Calculated properties

Formula & Space group & System & Theory & Remark & Initial-state As 3d core-level binding-energy shift relative to the perfect crystal, averaged over 2 atoms 3.4 Å from the defect center [eV] & Initial-state As 3d core-level binding-energy shift relative to the perfect crystal, averaged over 4 atoms 5.3 Å from the defect center [eV] & Initial-state As 3d BE shift vs. pristine bulk (one atom, 6.0 Å from defect center) [eV] \\
\hline
zinc-blende GaAs & F-43m & S on As's site next to Si on As's site, charge 0 & r²SCAN & such values missed their lab check; one k-point can split like atoms by about 0.3 eV & 0.01 & 0.11 & 0.12 \\